DFT results

## CuLi<sub>2</sub> in I4/mmm, #139, on the lattice of Ag2Cu
GGA-PBEsol results
remark: without LO-TO splitting
highest optical phonon frequency at Γ: 348 cm-1

## CoNiTa<sub>4</sub> in I422, #97, +0.5% uniaxial strain along [001]
r2SCAN meta-GGA results
remark: without LO-TO splitting
highest optical phonon frequency at Γ: 331 cm-1

## Ga4PAs2Sb in Amm2
PET-OMAD-S (machine-learned potential) results
remark: without LO-TO splitting
highest optical phonon frequency at Γ: 327 cm-1

## MgMoCu2 in P4/mmm
PET-OMat-S (machine-learned potential) results
remark: without LO-TO splitting
highest optical phonon frequency at Γ: 256 cm-1

## Cu<sub>2</sub>GaIn in P4/mmm, #123
HSE06 hybrid DFT results
remark: without LO-TO splitting
highest optical phonon frequency at Γ: 151 cm-1

## HfN<sub>2</sub>Zn in R-3m, #166
GGA-PBEsol results
remark: without LO-TO splitting
highest optical phonon frequency at Γ: 628 cm-1

## Al<sub>3</sub>Hf<sub>2</sub>W in R-3m, #166, -1.5% uniaxial strain along [0001]
HSE06 hybrid DFT results
remark: without LO-TO splitting
highest optical phonon frequency at Γ: 486 cm-1

## Mg4CuGa in I422
r2SCAN meta-GGA results
remark: without LO-TO splitting
highest optical phonon frequency at Γ: 272 cm-1

## Mg<sub>4</sub>Se<sub>3</sub>Te in Cm, #8, -1% uniaxial strain along [010]
r2SCAN meta-GGA results
remark: without LO-TO splitting
highest optical phonon frequency at Γ: 311 cm-1

## TiNbCuAl3 in R3m
r2SCAN meta-GGA results
remark: without LO-TO splitting
highest optical phonon frequency at Γ: 546 cm-1

## KAuCl2 in P63/mmc
HISS+SOC results
remark: without LO-TO splitting
highest optical phonon frequency at Γ: 362 cm-1

## CuPb<sub>2</sub>S<sub>3</sub> in Immm, #71
HSE12 results
remark: without LO-TO splitting
highest optical phonon frequency at Γ: 322 cm-1

## Cu<sub>2</sub>GeS<sub>2</sub>Te<sub>2</sub>Zn in Fmm2, #42, at 4 GPa
PET-OMat-S (machine-learned potential) results
remark: without LO-TO splitting
highest optical phonon frequency at Γ: 315 cm-1

## Bi<sub>2</sub>NbTa in Pmm2, #25
GGA-PBEsol results
remark: without LO-TO splitting
highest optical phonon frequency at Γ: 215 cm-1

## AlGaSb<sub>2</sub> in Pmc2<sub>1</sub>, #26
GGA-PBEsol results
remark: without LO-TO splitting
highest optical phonon frequency at Γ: 317 cm-1

## HfLu<sub>2</sub>O<sub>5</sub> in C2/c, #15, on the lattice of Lu2TiO5
HSE06 hybrid DFT results
remark: without LO-TO splitting
highest optical phonon frequency at Γ: 806 cm-1

## PtRu<sub>2</sub>W in P4/mmm, #123
GGA-PBEsol results
remark: without LO-TO splitting
highest optical phonon frequency at Γ: 211 cm-1

## LiNi<sub>2</sub>P<sub>2</sub> in I4/mmm, #139, +1.5% biaxial strain in the (001) plane
SG4 results
remark: without LO-TO splitting
highest optical phonon frequency at Γ: 503 cm-1

## Au<sub>3</sub>Ca<sub>2</sub>Si in R-3m, #166, on the lattice of Ca2Pd3Si
r2SCAN meta-GGA results
remark: without LO-TO splitting
highest optical phonon frequency at Γ: 327 cm-1

## CuInSiTe4 in I-4
r2SCAN meta-GGA results
remark: without LO-TO splitting
highest optical phonon frequency at Γ: 349 cm-1

## CuNb<sub>3</sub>Ru<sub>4</sub> in I4/mmm, #139, -1.2% biaxial strain in the (001) plane
GGA-PBEsol results
remark: without LO-TO splitting
highest optical phonon frequency at Γ: 270 cm-1

## PtCuAl in Ama2
GGA-PBEsol results
remark: without LO-TO splitting
highest optical phonon frequency at Γ: 323 cm-1

## MgZn3Zr4Rh4 in I4mm, -2.4% uniaxial strain along [001], other dimensions held
GGA-PBEsol results
remark: without LO-TO splitting
highest optical phonon frequency at Γ: 337 cm-1

## Cd<sub>3</sub>MgTe<sub>4</sub> in Pmm2, #25
GGA-PBEsol results
remark: without LO-TO splitting
highest optical phonon frequency at Γ: 251 cm-1